Calculations on Ca4PNBr2 in P2/m, No. 10 with r²SCAN yield an electron density of states mass of 0.66 m_e, an effective density of conduction states at 300 K of 1.3e+19 per cm³, a distance to the next conduction band of 0.67 eV, a hole mass of 1.2 m_e, a hole density of states mass of 3.7 m_e and an effective density of valence states at 300 K of 1.8e+20 per cm³.
With r²SCAN, we obtain for KPb2IO6 in P2_1/c, No. 14 an electron density of states mass of 2.8 m_e, an effective density of conduction states at 300 K of 1.2e+20 per cm³, a distance to the next conduction band of 0.00 eV, a hole mass of 5.1 m_e, a hole density of states mass of 9.9 m_e and an effective density of valence states at 300 K of 7.8e+20 per cm³.
Calculations on Rb2AcNpO6 in Fm-3m, No. 225 with r²SCAN yield an electron density of states mass of 47 m_e, an effective density of conduction states at 300 K of 8.2e+21 per cm³, a distance to the next conduction band of 0.84 eV, a hole mass of 1.3 m_e, a hole density of states mass of 3.1 m_e and an effective density of valence states at 300 K of 1.4e+20 per cm³.
Calculations on (NH4)2NbCl6 in Fm-3m, No. 225 with r2SCAN+rVV10 yield an electron density of states mass of 2.4 m_e, an effective density of conduction states at 300 K of 9.4e+19 per cm³, a distance to the next conduction band of its spin of 0.00 eV, a distance to the conduction bottom of the other spin of 0.47 eV, a hole mass of 4.6 m_e and a hole density of states mass of 7.7 m_e.
With r²SCAN, we obtain for KTlAgF6 in C2, No. 5 an electron density of states mass of 10 m_e, an effective density of conduction states at 300 K of 8.5e+20 per cm³, a distance to the next conduction band of its spin of 1.52 eV, a distance to the conduction bottom of the other spin of 1.56 eV, a hole mass of 14 m_e and a hole density of states mass of 9.1 m_e.
With r2SCAN+rVV10, we obtain for dimorphite (As4S3) in Pnma an electron density of states mass of 1.3 m_e, an effective density of conduction states at 300 K of 3.6e+19 per cm³, a distance to the next conduction band of 0.22 eV, a hole mass of 1.3 m_e, a hole density of states mass of 2.1 m_e and an effective density of valence states at 300 K of 7.7e+19 per cm³.
With r2SCAN+rVV10, we obtain for ordered GeSe1.5S0.5 in Cm, No. 8 an electron density of states mass of 0.52 m_e, an effective density of conduction states at 300 K of 9.5e+18 per cm³, a distance to the next conduction band of 1.97 eV, a hole mass of 1.8 m_e, a hole density of states mass of 2.8 m_e and an effective density of valence states at 300 K of 1.2e+20 per cm³.
Calculations on C10H13Cl2N3O4 in P-1, No. 2 with r2SCAN+rVV10 yield an electron density of states mass of 5.7 m_e, an effective density of conduction states at 300 K of 3.4e+20 per cm³, a distance to the next conduction band of 0.07 eV, a hole mass of 9.3 m_e, a hole density of states mass of 10 m_e and an effective density of valence states at 300 K of 8e+20 per cm³.